DFT results

At the r²SCAN level, Sb-doped MgZnO2 (Pmc2₁) with 3.12% of the Mg sites replaced by Sb (6.6×10²⁰ cm⁻³) (ordered alloy supercell, periodic charge-neutral doping, pristine r2SCAN lattice constants, SOC not included) (remark: the same calculation in HSE06 missed its lab check) shows a calculated change in the band gap (undoped host with as many electrons in jellium) of -0.014 eV, a rise of the absorption edge (undoped host with as many electrons in jellium) of 0.747 eV, an optical effective mass (undoped host with as many electrons in jellium) of 0.438 m_e and a unscreened plasma energy (undoped host with as many electrons in jellium) of 1.44 eV.